Calculated properties

[rev-vdW-DF2] unpassivated (110) face of rutile-structured TiO2, ordered monolayer of the carboxylic acid C11H5F17O2 (R-COOH → RCOO* + H*, R = 1H,1H,2H,2H-perfluorodecyl, H* on a surface anion), 2.61 molecules per nm², 1 per cell (remark: this kind of calculation missed its lab check; sensitive to the slab's thickness; such changes were mostly too negative): ΔΦ (vacuum level shift, no band bending) = -0.21 eV
[HSE06] m-HfO2, defect pair of Sc substituting for Hf and N substituting for O (Sc_Hf–N_O), charge -1, spin 1/2, on the O site with 4 Hf at a mean 2.20 Å, about C1 symmetry, nucleus: Hf with 6 O at 2.03 to 2.29 Å and 1 N at 2.13 Å, 2.13 Å from the atom with the most spin (remark: this charge is never the stable one; the isotropic part lacks core polarization): hafnium-177 hyperfine interaction tensor eigenvalue closest to zero = -14.4 MHz, ¹⁷⁷Hf A-tensor eigenvalue of intermediate magnitude = -16.4 MHz, ¹⁷⁷Hf principal hyperfine coupling constant (largest in magnitude) = -18.1 MHz